Calculated properties

crystal  space group  system  method  result
wurtzite AlN  P63mc  Mg on Al's site, charge 0, spin 1/2, about C3v symmetry  DD-PBE0 on HSE06 geometries  total spin population on the Al atoms -0.01 electrons; total spin population on the Mg atoms 0.02 electrons; total spin population on the N atoms 0.98 electrons
α-Al2O3  R-3c  Hf on Al's site, charge 0, spin 1/2, about C3 symmetry  r²SCAN on HSE06 geometries  total spin population on the Al atoms 0.05 electrons; total spin population on the Hf atoms 0.61 electrons; total spin population on the O atoms 0.34 electrons